Simulation summary

formula	symmetry	system	method	remark	result
AlN(0001) with 0.75 ML NH₂ and 0.25 ML NH₃ on the top-layer Al atoms	-	band of the antisymmetric N-H stretch of weakly hydrogen-bonded NH2 bonded to Al (6 modes per cell), cell area 1.0 nm²	r2SCAN+rVV10	the slab has an unscreened polarization field	average bond length for the stretching mode 1.011 Å; interatomic force constant along the bond axis, from the Cartesian Hessian 41.4 eV/Å²; H-bond length d(H···N) 2.35 Å
a-SiO₂ surface, OH coverage 4.1 nm⁻²	-	etch step (*O)2SiF2 + HF(g) → (*O)SiF3 + *OH (HF breaking the Si-O back bond; once the site has reacted with 1 HF), initial Si site coordination: 2 F at 1.57/1.58 Å + 2 O at 1.59/1.61 Å, A_cell = 1.45 nm²	transition-state theory on HSE06-D3(BJ)//r2SCAN+rVV10	r2SCAN+rVV10 missed its lab check on barriers; one patch of a glass that a learned potential made; one site of one small amorphous model; the surface is metastable, as it has a lower form	base-10 logarithm of the forward rate per unoccupied site in s⁻¹, from the gas at 1 Torr, 25 °C -11.0; base-10 logarithm of the forward rate per unoccupied site in s⁻¹, from the gas at 1 Torr, 250 °C -5.2; base-10 logarithm of the forward rate per unoccupied site in s⁻¹, from the gas at 1 Torr, 600 °C -2.1; log10 of the unimolecular rate constant in s⁻¹ at 25 °C, adsorbed state to transition state -10.4; log10 of the unimolecular rate constant in s⁻¹ at 250 °C, adsorbed state to transition state -0.7; log10 of the unimolecular rate constant in s⁻¹ at 600 °C, adsorbed state to transition state 4.5
gas-phase conversion of ZrF₄ to Zr(HCOO)F₃ via protonolysis by HCOOH with release of HF	-	-	ωB97M-V//ωB97X-D3(BJ)	-	transmission coefficient κ (Eckart tunneling, highest TS, 100 °C) 1; transmission coefficient κ (Eckart tunneling, highest TS, 200 °C) 1; transmission coefficient κ (Eckart tunneling, highest TS, 300 °C) 1; transmission coefficient κ (Eckart tunneling, highest TS, 400 °C) 1
MoP	#187	freestanding [0001]-oriented nanowire, 1.56 nm in diameter,, 42 atoms per unit cell, composition Mo₂₁P₂₁, T = 300 K, transport along the wire axis	PBEsol + non-self-consistent spin-orbit coupling on rescaled r2SCAN geometries	not checked against measurements; functionals differ widely on its moments; its moments gain little, and may vanish with more k-points; the k-mesh may miscount a channel; run without spin, though it may be magnetic	ballistic conductance G_b 13.6 G₀; ballistic electrical conductance divided by cross-section area 0.560 ×10¹⁵ S/m²; conductance per unit cross section relative to bulk in the ballistic limit 0.739; electrical conductivity normalized to the bulk value for the same constant relaxation time 0.289
WC-type TaN	-	Zn_Ta-V_Ta associate, in the most stable geometry along its diffusion pathway	DFT (r2SCAN)	not checked against measurements	lowest principal elastic dipole moment (positive sign: defect expands the lattice) -29.1 eV; middle principal value of the elastic dipole tensor P_ij (positive = expands the crystal) -2.2 eV; maximum eigenvalue of the elastic dipole tensor P_ij (positive = expansive) -0.8 eV
reaction SiH2OC(CH3)(CHC(CH3)(O))* → acac* + SiH2* on Ni/Si-terminated NiSi(010) (axes b < a < c)	-	acac: acetylacetonate	harmonic transition-state theory on optB88-vdW//rev-vdW-DF2	the same calculation in rev-vdW-DF2 missed its lab check on barriers	log₁₀ of the forward rate constant k_f (s⁻¹) at 200 °C 11.7; log₁₀ of the forward rate constant k_f (s⁻¹) at 300 °C 12.0; log₁₀ of the forward rate constant k_f (s⁻¹) at 400 °C 12.1; log10 of the backward rate constant in site⁻¹ s⁻¹ at 300 °C and unit coverages 7.0
baddeleyite-type HfO₂	-	C_O-N_O associate, charge 0, spin 1/2, on the O site with 4 Hf at a mean 2.20 Å and the O site with 3 Hf at a mean 2.08 Å, about C1 symmetry, nucleus: Hf with 6 O at 2.02 to 2.36 Å and 1 C at 2.31 Å, 2.31 Å from the atom with the most spin	PBEsol on HSE06 geometries	this charge is never the stable one; the isotropic part lacks core polarization	Hf-177 isotropic HFCC -19.5 MHz; ¹⁷⁷Hf anisotropic hyperfine parameter b (A∥ = a + 2b) 1.94 MHz
NMe2Pr adsorbed on bare Cu(111)	-	molecularly adsorbed at 1.14 per nm²	r2SCAN+rVV10	-	shortest bond from adsorbate N to surface Cu 2.23 Å; largest adsorption-induced change in C-N bond length 0.028 Å; largest adsorption-induced change in C-H bond length 0.013 Å
product complex of the gas-phase protolysis Rh(CH2CHCHCH2)Cp + N2H4 → Rh(CH2CHCHCH2)(NH2NH) + CpH	-	S = 0	ωB97X-D3(BJ)	-	S − S(separated reactants) at 298 K and 1 bar -180.7 J/(mol K); sum of Hirshfeld charges on the atoms of the first reactant 0.01 e
amorphous WO3 with 4.1 OH per nm² (a model of tungsten's native oxide), carrying the product of Mo(CO)6 → Mo(CO)5* + CO	-	H2 adsorbed, 1.46 nm² supercell	transition-state theory on r2SCAN+rVV10	not checked against measurements; one patch of a glass that a learned potential made; the precursor's own reaction is doubtful	E_a(molecular desorption, 250 °C) in the Arrhenius rate law 0.01 eV; log10 A (s⁻¹), molecular desorption, 250 °C 12.8; log10 k_des (k_des in s⁻¹) for desorption of the intact molecule at 150 °C 12.7; log10 k_des (k_des in s⁻¹) for desorption of the intact molecule at 250 °C 12.7; log10 k_des (k_des in s⁻¹) for desorption of the intact molecule at 350 °C 12.7; log10 k_des (k_des in s⁻¹) for desorption of the intact molecule at 450 °C 12.7
glassy InGaZnO₄	-	In atom (bonded to 5 O; 3.97 Å from the defect) at an O vacancy holding one H (charge -1; as H on metal; the missing O was bonded to 1 In, 1 Ga and 1 Zn; nearest metals In at 1.9 Å, Ga at 2.1 Å, Zn at 2.1 Å, Ga at 2.8 Å and Ga at 3.2 Å)	DFT (r2SCAN)	not checked against measurements; a learned potential made the glass; it may ionize in a larger cell; metals trap two of the electrons, and in HSE06 such forms are almost never as stable as charge +1; without the cell's charged background, about 0.2 eV higher per unit of positive charge; with the core hole its sign may differ	initial-state In 1s core-level binding energy shift relative to the In average in the defect-free film 0.19 eV; initial-state ΔBE(In 1s) vs. the same atom without the defect -0.08 eV
reaction Ru(Me-amd)* + H* → Ru* + HMe-amd* on Ru(10-15)	-	HMe-amd: N,N'-dimethylacetamidine, Me-amd: N,N'-dimethylacetamidinate	r2SCAN+rVV10//rev-vdW-DF2	this method puts whole depositions too far uphill	reaction energy for separately adsorbed reactants and products 0.32 eV
isolated neutral Ne–Y diatomic system	-	lowest electronic state found, unrestricted calculation	scalar-relativistic r2SCAN	-	net unpaired electron count at an internuclear distance of 1.8 Å 1; net unpaired electron count at an internuclear distance of 2 Å 1
MgO (rock salt)	-	monodomain I4/mmm phase under -2% (001) epitaxial strain, pseudocubic axes chosen so that a ≤ b, 0 K, lattice vectors fixed	DFT (PBEsol)	not checked against measurements; r2SCAN+rVV10 misses the rise in permittivity seen in real (Be,Mg)O films	orientationally averaged static dielectric constant 9.73; static out-of-plane permittivity 12.7; total (electronic + ionic) dielectric constant along a 8.24; b-axis static k value 8.24; static k value in the c direction 12.7
gas-phase dissociative electron attachment e⁻ + BCl(NMe3) → B(NMe3) + Cl⁻	-	-	r2SCAN-D4//ωB97X-D3(BJ)	not checked against measurements	0 K thermochemical limit for the reaction 1.20 eV
zinc-blende SiC	-	Mo_C center, charge state +2, off-center Mo, free-carrier scattering neglected, defect concentration 1×10²⁰ cm⁻³	HSE06 (partly with r2SCAN force constants) + T-matrix and Boltzmann transport	the same calculation in r2SCAN missed its lab check on dopants that give free carriers; the defect's scattering is probably a little low; may not be converged in the phonon mesh; from a small supercell, whose images affect the defect strongly	lattice thermal conductivity at room temperature with defect scattering from force-constant changes only 211 W/(m·K)
amorphous TiO₂ surface bearing 4.1 OH groups per nm²	-	reaction C2H3O2* + H2 → AcOH + H* at a full inhibitor layer of acetic acid (bound by AcOH + OH* → C2H3O2* + H2O; 4.1 per nm²), 1.46 nm² periodic slab, gas held at 10 Pa	transition-state theory on r2SCAN+rVV10	this method missed its lab check on layers' densities and losses; a higher saddle may lie on the way; one patch of a glass that a learned potential made; the loss may only thin the layer	log10 of the net rate per site in s⁻¹ at 150 °C, for this reaction in the absence of competing ones -20.2; log10 of the net rate per site in s⁻¹ at 250 °C, for this reaction in the absence of competing ones -14.8; log10 of the net rate per site in s⁻¹ at 350 °C, for this reaction in the absence of competing ones -11.2; log10 of the net rate per site in s⁻¹ at 450 °C, for this reaction in the absence of competing ones -8.8
Si	#227	Si knock-on, single 13.1 eV recoil event, 4 Si nearest neighbours, 144-atom supercell at 0 K, initial velocity ~3° from [111] and 3° from the vector to one of those neighbours, aimed to miss the Si atom 2.4 Å ahead by 0.1 Å	r2SCAN molecular dynamics	-	excess potential energy over the defect-free crystal at t = 3.58 fs 1.06 eV; excess potential energy over the defect-free crystal at t = 4.82 fs 2.06 eV; excess potential energy over the defect-free crystal at t = 7.51 fs 5.26 eV; excess potential energy over the defect-free crystal at t = 11.07 fs 7.93 eV; excess potential energy over the defect-free crystal at t = 16.54 fs 4.10 eV; excess potential energy over the defect-free crystal at t = 25.19 fs 3.59 eV
the reaction AlH(N(CH3)2)* → AlH* + N(CH3)2* on Al/Rh-terminated RhAl(110)	-	-	RPBE//rev-vdW-DF2	-	reaction barrier measured from the adsorbed reactant 1.44 eV
Si dangling bond (backed by three N) near the interface of SiO2 on Si3N4 (model 2)	-	2.4 Å deep in a-Si₃N₄, measured from interface 2	TASK	one site in one model; the same calculation in HSE06 missed its lab check	effective correlation energy U for defect charge q = 0 1.71 eV
gas-phase reaction B(OiPr)3 → BH(OiPr)2 + Me2CO	-	-	r2SCAN-D4//PBE0-D3(BJ)	not checked against measurements	ΔH_298K for the reaction 172.7 kJ mol⁻¹
one Ar atom on unsupported pristine single-layer graphene	-	-	rev-vdW-DF2 on r2SCAN+rVV10 geometries	r2SCAN+rVV10 missed its lab check on the few such cases measured	E_ads (physisorption, negative = bound) -0.096 eV
amorphous SiBCN with 8% H (modelled as Si28B24N54C8H10)	-	reaction Si-C + H2O → Si-OH + H-C of one molecule with one Si-C bond, at one 2.01 Å bond picked as typical, with the attacked Si bonded to 2 N and 2 C, and the leaving C to 4 Si at angles of 91°, 115° and 117° to the bond	r2SCAN+rVV10	this method missed its lab check on reaction energies; the glass is a bond-switching model; other bonds change too; this glass's gap and easiest reactions may be those of defects	reaction energy relative to the gas-phase molecule and the pristine glass (negative = exothermic) 1.23 eV
scandium-doped wurtzite GaN (50% of cation sites)	-	(0001) film, in-plane biaxial strain -2%, a single quasi-random Ga₂₄Sc₂₄N₄₈ configuration	DFT (r2SCAN)	not checked against measurements	cell length a 3.316 Å; cell parameter c 5.285 Å
aqueous Si–N cleavage of the Si(NHSiH₃)₃-NH₂ cluster model of SiN_x with water as the reactant and H₃PO₄ as the promoter	-	3 additional explicit H₂O, etchant at 1 mol L⁻¹, associative reaction path	r2SCAN-D4/SMD//B3LYP-D4	this method missed its lab check; the change with temperature is unreliable; ωB97M-V's Si-N barriers are far below those from measured etch rates	log10 of the Eyring rate constant per bond (s⁻¹) at 80 °C and 1 M etchant 4.9; log10 of the Eyring rate constant per bond (s⁻¹) at 160 °C and 1 M etchant 6.2
the aqueous cleavage of the Si-O bond of SiF3-OSi(OH)F2 (a cluster model of SiO2) by HF with H3O⁺	-	3 further explicit waters, etchant at 1 mol/L, its parts already together, an alternative to the lowest path found, associative path	ωB97M-V/C-PCM//B3LYP-D4	this method missed its lab check	ΔG‡(25 °C, largest rise from reactants or any earlier minimum) 57.7 kJ mol⁻¹
bare (1̄11) surface of monoclinic ZrO₂	-	surface O atom (bonded to H and 2 Zr; 0.1 Å above the adsorbate-free surface's top heavy atom) beside reacted H2O2 (split into HO2 (on Zr) and H (on O)), surface coverage 0.75 nm⁻²	r2SCAN ΔSCF on r2SCAN+rVV10 geometries	its lab check passed, but had no case like this; other products may be lower	E_B(O 1s) (adsorbate-free surface E_vac = 0, calibrated to one experimental line) 536.83 eV; O 1s core-level shift with respect to the substrate line 1.68 eV; ΔBE_initial(O 1s) vs. substrate peak 0.47 eV; final-state contribution to the O 1s core-level shift relative to the substrate peak 1.21 eV
pristine Mo(110)	-	surface Mo atom (bonded to 10 Mo, and to N of the adsorbate; 0.1 Å above the adsorbate-free surface's top heavy atom; one of 3 alike) beside the adsorbed product of the step Hf(NMe2)4 → Hf(NMe2)3* + NMe2*, surface coverage 0.89 nm⁻²	r2SCAN ΔSCF on r2SCAN+rVV10 geometries	its lab check passed, but had no case like this; the product may have lower forms	Mo 3d5/2 binding energy (referenced to the Fermi level, calibrated to one measured line) 227.74 eV; Mo 3d5/2 core-level shift with respect to the substrate line -0.15 eV; ΔBE_initial(Mo 3d5/2) vs. substrate peak -0.05 eV; final-state contribution to the Mo 3d5/2 core-level shift relative to the substrate peak -0.10 eV
Si(001)-(2×1) with SB steps having rebonded edges and H passivation away from the reaction site	-	reaction BH3(g) → BH2* + H* (dissociative adsorption) at two neighbouring rebonded atoms at a step's foot (bare Ge and bare Ge), 4.73 nm² surface cell	rev-vdW-DF2//r2SCAN+rVV10	r2SCAN+rVV10 missed its lab check on barriers; a higher saddle may lie on the way; the saddle covers only a later part of the step	activation barrier from the start of the path 0.06 eV; apparent activation energy (TS relative to the separated reactants) -1.33 eV; reverse barrier height E_b,rev 0.46 eV
amorphous 5:1:3 indium-gallium-zinc oxide	-	O atom (bonded to 2 In and 2 Zn; 2.58 Å from the defect) at an O vacancy (charge +2; the missing O was bonded to 2 In and 1 Zn; nearest metals Zn at 2.2 Å, In at 2.3 Å, In at 2.7 Å, Zn at 3.2 Å and In at 3.3 Å)	DFT (r2SCAN)	not checked against measurements; a learned potential made the glass; without the cell's charged background, about 0.2 eV higher per unit of positive charge; with the core hole its sign may differ	initial-state O 1s core-level binding energy shift relative to the O average in the defect-free film 0.32 eV; initial-state ΔBE(O 1s) vs. the same atom without the defect 0.49 eV
isolated neutral N–Ti diatomic system	-	state: lowest found, energy reference: free atoms	scalar-relativistic Hartree-Fock	not checked against measurements	potential energy of interaction with the atoms 0.35 Å apart 969.9 eV; potential energy of interaction with the atoms 0.4 Å apart 703.9 eV; potential energy of interaction with the atoms 0.45 Å apart 524.1 eV; potential energy of interaction with the atoms 0.5 Å apart 392.1 eV; potential energy of interaction with the atoms 0.6 Å apart 215.6 eV; potential energy of interaction with the atoms 0.7 Å apart 118.4 eV
Dy-doped, O-deficient anatase TiO₂ (2 Dy_Ti + 1 V_O in 8 f.u.)	-	lowest-energy configuration found, zero stress	DFT-LDA	the same calculation in r2SCAN+rVV10 missed its lab check; the anatase cell is probably only metastable; the anatase cell is partly reconstructed; these methods wrongly put other TiO2 phases below rutile	total energy referenced to the rutile polymorph -86.7 meV per formula unit